Task: estimate the r2SCAN+rVV10 result for K2PdBrF3 (space group Amm2, no. 38).
Answer: mass density 3.92 g/cc, energy relative to the most stable decomposition products 0 meV per atom and E_coh per atom 3.63 eV/atom

Q: What does r2SCAN+rVV10 give for the iron hafnium bromide Fe2HfBr10 (space group P2/c, no. 13)?
A: The volume is 29.0 Å³ per atom.

Q: What does r2SCAN give for the francium copper fluoride FrCuF3 (space group C2/c, no. 15)?
A: The calculated band gap is 1.65 eV.

Task: estimate the r2SCAN result for the Sc-Co-Zn-In compound Sc3Co2ZnIn3 (space group P-6, no. 174) (remark: the magnetic order is undecided).
Answer: net magnetic moment μ 0.09 μ_B/atom

Q: What does r2SCAN give for the strontium rhodium boride SrRh2B2 (space group Fddd, no. 70)?
A: The G is 63 GPa and the modulus of elasticity is 166 GPa.

Task: estimate the PBE result for the cesium neodymium oxide CsNdO2 (space group P6_3/mmc, no. 194).
Answer: formation energy from the elements -2.48 eV/atom

Q: What does r2SCAN give for RaYCuSe3 (space group Cmcm)?
A: The volume is 26.8 Å³ per atom.

Task: estimate the r2SCAN+rVV10 result for HgTeI (space group P2_1/c, no. 14).
Answer: volume 35.7 Å³ per atom

Q: What does r2SCAN+U give for Ba2NiCrO6 (space group Fm-3m)?
A: The volume is 12.3 Å³ per atom.

Q: What does PBEsol+DMFT at 600 K give for BiI3-type chromium(III) chloride (double counting: following, kelvin: 600)?
A: The DMFT magnetic-ion character of the band-edge states (lesser of the two edge values, 0 if there is no gap or a broad band defines it) is 68 % and the DMFT average long-lived local moment per Cr atom is 3.0 Bohr magnetons.

Q: What does rev-vdW-DF2 give for YThTeBr5 (space group Pm, no. 6)?
A: The volume is 30.4 Å³ per atom.

Task: estimate the r2SCAN result for Cs2SeF6 (space group Fm-3m).
Answer: volume 21.0 Å³ per atom

Q: What does r2SCAN give for Mn4Ni4SnAs3 (space group I-42m)?
A: The net magnetic moment μ is 1.28 μ_B/atom.

Task: estimate the r2SCAN result for the sodium calcium lead oxide Na4Ca3Pb2O9 (space group C2/m, no. 12).
Answer: mass density 5.44 g/cc and E_coh per atom 4.35 eV/atom

Task: estimate the r2SCAN+U result for In3TiCl2F4 (space group P4/mmm, no. 123).
Answer: net magnetic moment μ 0.00 μ_B/atom

Task: estimate the r2SCAN result for Tl3Mn3O3(BO3)2 (space group P321, no. 150).
Answer: maximum local magnetic moment 3.14 Bohr magnetons, net magnetization 0.20 T and energy advantage of parallel spin alignment over the best alternative arrangement -66 meV per magnetic atom